[GGA-PBEsol] Ti diffusion along the coincidence interface of Ru(0001) with O-terminated α-quartz SiO2(0001), coincidence-site match of 13:4 surface cells, θ = 13.9°, SiO2 strain -0.9%, -0.9% (remark: the same calculation in r2SCAN missed its lab check; an idealized interface; may depend on the cell's width; metastable, as the host can rebuild around the defect): energy change on segregation from the lowest-energy site in bulk Ru (negative if energetically favourable) = -2.95 eV